First-principles data

Calculations on CaB2C4 in Amm2 with DFT-HSE06 yield a volume of 11.3 Å^3/atom. Calculations on BiGeSe2I in P63mc with r2SCAN+D4 yield a volume of 29.8 Å^3/atom. Calculations on PtNi in No. 227 with DFT-r2SCAN yield a volume of 13.3 Å^3/atom. Calculations on NiBa2Ge2 in No. 57 with DFT-r2SCAN yield a volume of 29.8 Å^3/atom. Calculations on Cd2GeSiAs4 in I-42m with DFT-r2SCAN yield a volume of 24.7 Å^3/atom. Calculations on Ta4Ir4Sr7KO24 in No. 2 with DFT-r2SCAN yield a volume of 12.6 Å^3/atom. Calculations on TcHg7Mg8Te16 in No. 160 with r2SCAN+rVV10 yield a volume of 33.9 Å^3/atom. With r2SCAN+rVV10, we obtain for SnGaIn2HgP5 in No. 20 a volume of 24.1 Å^3/atom. With DFT-r2SCAN, we obtain for Tc3Si in No. 225 a volume of 13.8 Å^3/atom. With r2SCAN+U, we obtain for CrFeTeO6 in No. 102 a volume of 10.6 Å^3/atom. Calculations on GeTa2O6 in No. 15 with r2SCAN+rVV10 yield a volume of 12.6 Å^3/atom. Calculations on NiMgSiO4 in No. 74 with r2SCAN+U yield a volume of 9.6 Å^3/atom. With DFT-r2SCAN, we obtain for BeMgC in No. 129 a volume of 9.1 Å^3/atom. Calculations on Ta2Hf3Lu2O14 in No. 12 with DFT-r2SCAN yield a volume of 13.1 Å^3/atom. Calculations on Be12Zn4PoSe15 in No. 8 with r2SCANh yield a volume of 18.9 Å^3/atom. Calculations on Ir4Rh2Cr in No. 12 with DFT-r2SCAN yield a volume of 13.9 Å^3/atom. Calculations on Al2Ru2CoTi in No. 156 with DFT-r2SCAN yield a volume of 13.1 Å^3/atom. With r2SCAN+rVV10, we obtain for FeGdSb17As5S36 in No. 1 a volume of 24.2 Å^3/atom. Calculations on Zr4Sb2O in No. 139 with DFT-r2SCAN yield a volume of 20.2 Å^3/atom. With DFT (LDA), we obtain for Ti13Se12S14 in No. 164 a volume of 18.3 Å^3/atom. Calculations on AlCsSb4 in No. 62 with DFT-HSE06 yield a volume of 36.5 Å^3/atom. Calculations on Mg38GeO40 in No. 10 with DFT-r2SCAN yield a volume of 9.4 Å^3/atom. Calculations on GaAlGe5O13 in P-1 with r2SCAN+rVV10 yield a volume of 9.2 Å^3/atom. Calculations on CaMn3GaAl7Te16 in P1 with DFT-r2SCAN yield a volume of 32.8 Å^3/atom.